crystal	symmetry	case	theory	ΔE relative to the Pm ordered structure (47% unlike pairs) [meV per atom]
FePtCuNi2	Cm, #8	R3m atomic arrangement with 40% mixed pairs	EAM (force field)	-0.525